First-principles data

formula; symmetry; method; result
Ba7Ag(BO3)6; P-1; HSE06; calculated direct gap E_g^dir 0.38 eV
RaCa6O17P4; R-3m, #166; HSE06; "calculated direct gap E_g^dir 6.05 eV; calculated fundamental gap including spin–orbit effects 6.04 eV; calculated direct gap E_g,dir with spin-orbit coupling included 6.04 eV"
Rb3Mg2Cl7; I4/mmm; HSE06; "calculated direct gap E_g^dir 6.47 eV; calculated fundamental gap including spin–orbit effects 6.15 eV"
Ga2CaI8; C2/m, #12; HSE06; "calculated direct gap E_g^dir 3.22 eV; calculated fundamental gap including spin–orbit effects 2.85 eV; calculated direct gap E_g,dir with spin-orbit coupling included 2.92 eV"
RbYN4H8; C2/c, #15; HSE06; "calculated direct gap E_g^dir 4.11 eV; calculated fundamental gap including spin–orbit effects 4.07 eV"
C24H22Cl2N4O6; P-1, #2; HSE06; "calculated direct gap E_g^dir 2.41 eV; calculated fundamental gap including spin–orbit effects 2.40 eV"
LuKRb2Cl6; Fm-3m, #225; HSE06; "calculated direct gap E_g^dir 6.23 eV; calculated fundamental gap including spin–orbit effects 6.21 eV"
SnMnCu2TeSe3; Cm, #8; HSE06; "calculated direct gap E_g^dir 0.83 eV; calculated fundamental gap including spin–orbit effects 0.79 eV"